{"formula": "zinc-blende SnGe", "case": "(110) facet, H-passivated thin film, t = 8.6 Å", "xc": "GGA-PBEsol", "surface formation energy with respect to the bulk and H2 molecules [J/m2]": 0.435}
{"formula": "L10 PdNi", "sg": "P4/mmm", "xc": "GGA-PBEsol", "net magnetic moment μ [μ_B/atom]": 0.54}
{"formula": "MnS", "sg": "#166", "case": "As incorporated on the S sublattice, 1 of 14 replaced", "xc": "DFT-LDA", "remark": "doubtful", "cell spin magnetic moment [Bohr magnetons]": 0.004, "highest spin magnetic moment among all atomic sites [Bohr magnetons]": 4.338}
{"formula": "TiP-type ZrAs", "xc": "PBE+rVV10L", "D(E) averaged from about 0.4 eV below to about 0.4 eV above EF [states/eV per atom]": 0.356}